First-principles data

formula; space group; system; theory; Q_Bader(Co), lowest-energy state [e]; m_Co, lowest-energy state [μ_B]; relaxation volume Ω_rel of the lowest-energy state [Å³]; closest Co-O contact in the lowest-energy structure [Å]
IrO2; P42/mnm; Co migration by the vacancy mechanism, on Ir's site, paired with a vacancy of Ir; DFT-r2SCAN; 1.60; 2.75; -5.5; 1.96